amorphous InGaZnO4 of low density (5.53 g/cm³), O atom (bonded to 2 In and 2 Zn at 1.92 to 2.30 Å), defect-free, quenched sample 8 / HSE06 on r2SCAN geometries (remark: such values missed their lab check; a learned potential made the glass) / quadrupole coupling C_Q of ¹⁷O 2.41 MHz
amorphous InGaZnO_x (In/Ga/Zn molar ratio 3/1/1), O atom (bonded to 3 In and 1 Ga; 2.87 Å from the defect) at an O vacancy holding one H (charge -1; as H on metal; the missing O was bonded to 3 In; nearest metals In at 1.8 Å, In at 1.9 Å, In at 2.1 Å, Ga at 3.5 Å and In at 3.7 Å) / r2SCAN (remark: such values missed their lab check; a learned potential made the glass; it may ionize in a larger cell; metals trap two of the electrons, and in HSE06 such forms are almost never as stable as charge +1) / quadrupole coupling C_Q of ¹⁷O 2.16 MHz / field-gradient asymmetry η 0.24
amorphous In-Ga oxide (In:Ga = 1:5), O atom (bonded to 3 Ga; 3.38 Å from the defect) at an O vacancy holding one H (charge -1; as H on metal; the missing O was bonded to 3 Ga; nearest metals Ga at 1.9 Å, Ga at 2.0 Å, Ga at 2.6 Å, Ga at 3.2 Å and Ga at 3.4 Å) / r2SCAN (remark: such values missed their lab check; a learned potential made the glass; metals trap two of the electrons, and in HSE06 such forms are almost never as stable as charge +1) / quadrupole coupling C_Q of ¹⁷O 5.48 MHz / field-gradient asymmetry η 0.56
amorphous InGaZnO_x (In/Ga/Zn molar ratio 2/1/2), O atom (bonded to 4 In; 3.70 Å from the defect) at interstitial H (charge -1; as H on metal; nearest metals Zn at 1.6 Å, In at 2.0 Å, Zn at 2.8 Å, Zn at 3.5 Å and Zn at 3.6 Å) / HSE06 on r2SCAN geometries (remark: such values missed their lab check; a learned potential made the glass; usually not the lowest form at this charge) / quadrupole coupling C_Q of ¹⁷O -2.76 MHz
amorphous indium-zinc oxide (1:2 In:Zn), O atom (bonded to 1 In and 3 Zn at 1.95 to 2.13 Å), melt-quench model no. 2, without defects / r2SCAN (remark: such values missed their lab check; a learned potential made the glass) / quadrupole coupling C_Q of ¹⁷O 1.85 MHz / field-gradient asymmetry η 0.73
amorphous In-Ga-Zn oxide (In:Ga:Zn = 4:2:3), O atom (bonded to 2 In, 1 Ga and 1 Zn at 1.86 to 2.27 Å), defect-free, quenched sample 1 / r2SCAN (remark: such values missed their lab check; a learned potential made the glass) / quadrupole coupling C_Q of ¹⁷O 3.14 MHz / field-gradient asymmetry η 0.87
amorphous In-Zn oxide (In:Zn = 1:1), O atom (bonded to 2 In and 1 Zn at 2.01 to 2.24 Å), defect-free, quenched sample 1 / r2SCAN (remark: such values missed their lab check; a learned potential made the glass) / quadrupole coupling C_Q of ¹⁷O 1.55 MHz / field-gradient asymmetry η 0.32
amorphous gallium-zinc oxide (5:1 Ga:Zn), O atom (bonded to 3 Ga; 3.25 Å from the defect) at an O vacancy holding two H (charge +2; as one H on metal and a hydroxyl; the missing O was bonded to 2 Ga and 2 Zn; nearest metals Ga at 1.8 Å, Zn at 2.2 Å, Ga at 2.3 Å, Zn at 2.5 Å and Ga at 3.2 Å) / r2SCAN (remark: such values missed their lab check; a learned potential made the glass) / quadrupole coupling C_Q of ¹⁷O 6.13 MHz / field-gradient asymmetry η 0.63
amorphous indium-gallium oxide (3:1 In:Ga), O atom (bonded to 4 In at 2.08 to 2.28 Å), melt-quench model no. 1, without defects / HSE06 on r2SCAN geometries (remark: such values missed their lab check; a learned potential made the glass) / quadrupole coupling C_Q of ¹⁷O 1.59 MHz
amorphous In-Ga-Zn oxide (In:Ga:Zn = 10:1:1), O atom (bonded to 4 In at 2.17 to 2.28 Å), defect-free, quenched sample 1 / LAK on r2SCAN geometries (remark: such values missed their lab check; a learned potential made the glass) / quadrupole coupling C_Q of ¹⁷O -1.19 MHz
amorphous In-Ga-Zn oxide (In:Ga:Zn = 2:1:3), O atom (bonded to 2 Ga and 1 Zn at 1.82 to 2.02 Å), defect-free, quenched sample 1 / HSE06 on r2SCAN geometries (remark: such values missed their lab check; a learned potential made the glass) / quadrupole coupling C_Q of ¹⁷O 4.96 MHz
amorphous indium-zinc oxide (1:5 In:Zn), O atom (bonded to 4 Zn at 1.91 to 1.95 Å), melt-quench model no. 1, without defects / r2SCAN (remark: such values missed their lab check; a learned potential made the glass) / quadrupole coupling C_Q of ¹⁷O 0.76 MHz / field-gradient asymmetry η 0.70
amorphous In-Ga-Zn oxide (In:Ga:Zn = 2:2:1), O atom (bonded to 1 In and 2 Ga; 2.77 Å from the defect) at interstitial H (charge -1; as H on metal; nearest metals In at 1.9 Å, In at 1.9 Å, Zn at 3.0 Å, Ga at 3.3 Å and In at 3.4 Å) / HSE06 on r2SCAN geometries (remark: such values missed their lab check; a learned potential made the glass; usually not the lowest form at this charge) / quadrupole coupling C_Q of ¹⁷O 5.40 MHz
amorphous In-Ga-Zn oxide (In:Ga:Zn = 4:1:1), O atom (bonded to 2 In and 1 Ga at 1.85 to 2.17 Å), defect-free, quenched sample 4 / r2SCAN (remark: such values missed their lab check; a learned potential made the glass) / quadrupole coupling C_Q of ¹⁷O 5.10 MHz / field-gradient asymmetry η 0.68
amorphous indium-gallium oxide (2:1 In:Ga), O atom (bonded to 3 In and 1 Ga at 1.96 to 2.39 Å), melt-quench model no. 1, without defects / r2SCAN with semicore states (remark: such values missed their lab check; a learned potential made the glass) / quadrupole coupling C_Q of ¹⁷O 4.06 MHz
amorphous gallium-zinc oxide (1:2 Ga:Zn), O atom (bonded to 2 Ga and 2 Zn at 1.87 to 2.21 Å), melt-quench model no. 2, without defects / r2SCAN with semicore states (remark: such values missed their lab check; a learned potential made the glass) / quadrupole coupling C_Q of ¹⁷O 1.55 MHz